First-principles data

According to r2SCAN with HSE06 band edges + a polaron self-interaction correction, Sb incorporated on the Nb sublattice in ferroelectric LiNbO3 (space group R3c) (remark: the host's gap is unsure; the carriers probably lie mostly on the host's atoms) has a charge-state transition level (0/+) referenced to the VBM of 1.00 eV and a charge-state transition level (0/+) under the CBM of 4.03 eV.
According to r2SCAN+rVV10, Si_ad on free-standing ML 2H-MoS2 (remark: the carrier is lower when delocalised; such values missed their lab check) has a charge-state transition level (−/0) referenced to the VBM of 2.22 eV, a charge-state transition level (−/0) under the CBM of -0.45 eV and a CTL (0/-1) w.r.t. vacuum of -3.94 eV.
At the r2SCAN with HSE06 band edges level, Si on Sr's site in cubic SrTiO3 (space group Pm-3m) (remark: the perfect host is probably unstable at 0 K; the host's gap is unsure) shows a charge-state transition level (0/2+) referenced to the VBM of 3.18 eV and a charge-state transition level (0/2+) under the CBM of 0.15 eV.
According to HISS, a N monovacancy adjacent to Cd incorporated on the Ga sublattice in GaN (gallium nitride) (total magnetic moment 0 μB for q = +2 and 1 μB for q = +1) (remark: one charge is never the lowest (negative U); this method missed its lab check) has a charge-state transition level (+/2+) referenced to the VBM of 1.12 eV and a charge-state transition level (+/2+) under the CBM of 2.94 eV.
At the hybrid DFT (HSE06) level, isolated Ti adatom on an unsupported GaS monolayer (remark: the same atoms are lower as another defect; an unsure charge correction; such values missed their lab check) shows a charge-state transition level (2−/−) referenced to the VBM of 3.44 eV, a charge-state transition level (2−/−) under the CBM of -0.20 eV and a CTL (-1/-2) w.r.t. vacuum of -3.33 eV.
At the r2SCAN with HSE06 band edges level, Se incorporated on the O sublattice in ZnInGaO4 (zinc indium gallium oxide) (space group R3m) (at the 3a Wyckoff position with 1 Ga + 3 Zn neighbours, average distance 1.98 Å) (remark: a lower state may be missing; the host's gap may be too narrow) shows a charge-state transition level (+/2+) referenced to the VBM of 0.95 eV, a charge-state transition level (+/2+) under the CBM of 2.08 eV, a charge-state transition level (0/+) referenced to the VBM of 1.21 eV and a charge-state transition level (0/+) under the CBM of 1.82 eV.
At the HISS level, a vacancy of C in C (space group Fd-3m) (net spin 2 μB at charge 0 and 3 μB at charge -1, in a metastable form at charge 0) (remark: this method missed its lab check) shows a charge-state transition level (−/0) referenced to the VBM of 2.51 eV and a charge-state transition level (−/0) under the CBM of 3.51 eV.
According to G0W0 from r2SCAN + r2SCAN relaxation energies, Cu on Si's site in GeSi3 (space group P-4m2) (an ordered alloy, on the 2g site with 2 Si + 2 Ge neighbours at a mean 2.38 Å) (remark: less sure for a partly filled d or f shell; a charge may not be stable; not converged with the cell's size; not checked against measurements) has a charge-state transition level (2−/−) referenced to the VBM of 0.92 eV.
At the DFT (r2SCAN) level, S incorporated on the O sublattice in monoclinic ZrO2 (space group P21/c) (O sublattice position coordinated by 3 Zr atoms, mean separation 2.09 Å, total spin magnetization 0 μB (charge state +6), 1 μB (charge state +5), metastable state of the +5 defect) (remark: it has rearranged away from the named sites; one charge is never the lowest (negative U); an unsure charge correction; this method missed its lab check) shows a charge-state transition level (5+/6+) referenced to the VBM of 3.26 eV and a charge-state transition level (5+/6+) under the CBM of 0.89 eV.
At the DD-RSH-CAM + a hydrogenic model with r2SCAN's band mass level, interstitial K in zinc-blende InP (space group F-43m) (remark: a lower state may be missing; this method missed its lab check) shows a charge-state transition level (0/+) referenced to the VBM of 1.45 eV and a charge-state transition level (0/+) under the CBM of 0.00 eV.
At the hybrid DFT (HSE06) level, Mo incorporated on the Si sublattice in 4H-SiC (at the k site of Si, total magnetic moment 2 μ_B for q = 0 and 3 μ_B for q = -1) (remark: the spin is unsure) shows a charge-state transition level (−/0) referenced to the VBM of 3.07 eV and a charge-state transition level (−/0) under the CBM of 0.07 eV.
According to HISS, C on Ge's site next to interstitial H in diamond-cubic Ge (space group Fd-3m) (net spin 1 μB at charge 0 and 0 μB at charge -1, in a metastable form at charge -1) (remark: this method missed its lab check) has a charge-state transition level (−/0) referenced to the VBM of 0.80 eV and a charge-state transition level (−/0) under the CBM of 0.26 eV.
According to DD-RSH-CAM, La incorporated on the Sc sublattice in ordered Sc0.125Al0.875N (space group Cm) (atomically ordered alloy) (remark: less sure for a partly filled d or f shell; the carriers may be the host's own; a charge may not be stable) has a charge-state transition level (+/2+) referenced to the VBM of 0.74 eV and a charge-state transition level (+/2+) under the CBM of 5.27 eV.
At the hybrid DFT (HSE06) level, an O monovacancy adjacent to Al incorporated on the La sublattice in hexagonal La2O3 (space group P-3m1) (lowest-energy configuration for each charge state) (remark: its two charges lie on unlike sites or axes; not checked against measurements) shows a charge-state transition level (0/+) referenced to the VBM of 4.39 eV, a dε(+1/0)/dP, referenced to the VBM of 7 meV/GPa and a pressure coefficient of EC − ε(+1/0) of -2 meV/GPa.
At the DD-r2SCAN level, antisite N on the Al sublattice in AlN (aluminum nitride) (total magnetic moment 1 μB for q = +1 and 0 μB for q = 0) shows a charge-state transition level (0/+) referenced to the VBM of 2.75 eV and a charge-state transition level (0/+) under the CBM of 3.90 eV.
According to DD-RSH-CAM, Co on Pb's site in tetragonal PbTiO3 (space group P4mm) (remark: less sure for a partly filled d or f shell; this method missed its lab check) has a charge-state transition level (0/+) referenced to the VBM of 0.35 eV, a charge-state transition level (0/+) under the CBM of 3.53 eV, a charge-state transition level (−/0) referenced to the VBM of 3.00 eV and a charge-state transition level (−/0) under the CBM of 0.88 eV.
At the r2SCAN+rVV10 + spin-orbit coupling level, atomic hydrogen adsorbed on a freestanding buckled honeycomb monolayer of antimony (remark: such values missed their lab check) shows a charge-state transition level (0/+) referenced to the VBM of 0.04 eV, a charge-state transition level (0/+) under the CBM of 1.20 eV, a CTL (+1/0) w.r.t. vacuum of -4.77 eV, a charge-state transition level (−/0) referenced to the VBM of 0.90 eV, a charge-state transition level (−/0) under the CBM of 0.33 eV and a CTL (0/-1) w.r.t. vacuum of -3.90 eV.
At the r2SCAN with HSE06 band edges level, a Mo interstitial defect in B3 AlP (remark: a lower state may be missing; less sure for a partly filled d or f shell; a charge may not be stable; an unsure finite-size correction) shows a charge-state transition level (2+/3+) referenced to the VBM of 0.07 eV and a charge-state transition level (2+/3+) under the CBM of 2.21 eV.
At the PBEsol on r2SCAN geometries level, magnesium interstitial in amorphous GeO2 (most stable site in each amorphous cell, cell-averaged) (remark: not checked against measurements; a learned potential made the glass; a charge between them is left out, as it didn't stay on the guest) shows a charge-state transition level (0/2+) referenced to the VBM of 1.95 eV.
According to r2SCAN with HSE06 band edges, an Au interstitial defect in B-Ta2O5 (remark: a lower state may be missing; spin-orbit coupling matters here, and is left out; less sure for a partly filled d or f shell; an unsure finite-size correction; the host's gap is unsure) has a charge-state transition level (3+/5+) referenced to the VBM of 1.25 eV and a charge-state transition level (3+/5+) under the CBM of 3.49 eV.
At the hybrid DFT (HSE06) level, Mg incorporated on the Hf sublattice in monoclinic HfO2 (space group P21/c) (total magnetic moment 1 μB for q = +1 and 0 μB for q = 0) (remark: the same atoms are lower as another defect) shows a charge-state transition level (0/+) referenced to the VBM of 0.64 eV and a charge-state transition level (0/+) under the CBM of 5.08 eV.
According to r2SCAN with HSE06 band edges, a W interstitial defect in zinc-blende Ge0.5Si0.5 (remark: a lower state may be missing; spin-orbit coupling matters here, and is left out; less sure for a partly filled d or f shell) has a charge-state transition level (0/+) referenced to the VBM of 0.33 eV and a charge-state transition level (0/+) under the CBM of 0.76 eV.
At the hybrid DFT (HSE06) level, Ta incorporated on the Zn sublattice in ZnSe (zinc selenide) (remark: spin-orbit coupling matters here, and is left out; less sure for a partly filled d or f shell; the host's gap may be too narrow) shows a charge-state transition level (2+/3+) referenced to the VBM of 0.42 eV, a charge-state transition level (2+/3+) under the CBM of 2.00 eV, a charge-state transition level (+/2+) referenced to the VBM of 0.86 eV and a charge-state transition level (+/2+) under the CBM of 1.56 eV.
According to DD-RSH-CAM, S incorporated on the O sublattice in rutile SnO2 (space group P42/mnm) (remark: an unsure finite-size correction; the host's gap may be too wide) has a charge-state transition level (4+/6+) referenced to the VBM of 2.10 eV and a charge-state transition level (4+/6+) under the CBM of 2.05 eV.
According to rev-vdW-DF2, a pair of substitutional N atoms on adjacent top and bottom Se sites in freestanding monolayer 2H-WSe2 (remark: such values missed their lab check) has a charge-state transition level (−/0) referenced to the VBM of 0.95 eV, a charge-state transition level (−/0) under the CBM of 0.65 eV, a CTL (0/-1) w.r.t. vacuum of -4.36 eV, a charge-state transition level (2−/−) referenced to the VBM of 1.38 eV, a charge-state transition level (2−/−) under the CBM of 0.22 eV and a CTL (-1/-2) w.r.t. vacuum of -3.94 eV.
At the hybrid DFT (HSE06) level, a substitutional vanadium dopant in Si (total magnetic moment 1 μB for q = 0 and 2 μB for q = -1) (remark: the spin is unsure) shows a charge-state transition level (−/0) referenced to the VBM of 0.22 eV and a charge-state transition level (−/0) under the CBM of 0.92 eV.
At the hybrid DFT (HSE06) level, Ge on Si's site in alpha-Si3N4 (space group P31c) (on the 6c site with 4 N neighbours at a mean 1.74 Å) (remark: the host's gap may be too narrow) shows a charge-state transition level (2−/0) referenced to the VBM of 5.02 eV and a charge-state transition level (2−/0) under the CBM of 1.11 eV.
According to rev-vdW-DF2, free-standing 1T-HfS2 monolayer with Ta at the Hf site (remark: such values missed their lab check) has a charge-state transition level (0/+) referenced to the VBM of 0.86 eV, a charge-state transition level (0/+) under the CBM of 0.37 eV, a CTL (+1/0) w.r.t. vacuum of -5.66 eV, a charge-state transition level (−/0) referenced to the VBM of 1.29 eV, a charge-state transition level (−/0) under the CBM of -0.07 eV and a CTL (0/-1) w.r.t. vacuum of -5.23 eV.
According to DD-RSH-CAM, Au on Si's site in Si2ON2 (space group Cmc21) (remark: spin-orbit coupling matters here, and is left out; less sure for a partly filled d or f shell; an unsure finite-size correction; the host's gap may be too wide) has a charge-state transition level (5−/3−) referenced to the VBM of 7.09 eV and a charge-state transition level (5−/3−) under the CBM of 1.02 eV.
At the hybrid DFT (HSE06) level, O incorporated on the N sublattice in zinc-blende BN (total magnetic moment 1 μB for q = 0 and 0 μB for q = -1) (remark: one charge is never the lowest (negative U)) shows a charge-state transition level (−/0) referenced to the VBM of 5.40 eV and a charge-state transition level (−/0) under the CBM of 0.39 eV.
At the hybrid DFT (HSE06) level, Ru substituting for Mo in free-standing monolayer 2H-MoSe2 (remark: such values missed their lab check) shows a charge-state transition level (+/2+) referenced to the VBM of -0.09 eV, a charge-state transition level (+/2+) under the CBM of 2.07 eV, a CTL (+2/+1) w.r.t. vacuum of -5.81 eV, a charge-state transition level (0/+) referenced to the VBM of 0.72 eV, a charge-state transition level (0/+) under the CBM of 1.26 eV and a CTL (+1/0) w.r.t. vacuum of -5.00 eV.
At the hybrid DFT (HSE06) level, a Cr interstitial defect in tetragonal BaTiO3 (space group P4mm) (remark: the perfect host is probably unstable at 0 K; a lower state may be missing; less sure for a partly filled d or f shell; the host's gap is unsure; this method missed its lab check) shows a charge-state transition level (2+/3+) referenced to the VBM of 1.51 eV and a charge-state transition level (2+/3+) under the CBM of 1.86 eV.